When gaseous LiMe is calculated with PBE0-D3(BJ), the Li-C distance (centre to ligand) is 1.960 Å, the intrinsic atomic orbital charge on the central Li is 0.77 e and the Bader charge on the central Li is 0.89 e.
When gaseous LiEt is calculated with PBE0-D3(BJ), the Li-C distance (centre to ligand) is 1.981 Å, the intrinsic atomic orbital charge on the central Li is 0.75 e and the Bader charge on the central Li is 0.89 e.
We ran PBE0-D3(BJ) on gaseous Li(C5Me5) and found that its Li-C distance (centre to ligand) is 2.072 Å, its intrinsic atomic orbital charge on the central Li is 0.94 e and its Bader charge on the central Li is 0.86 e.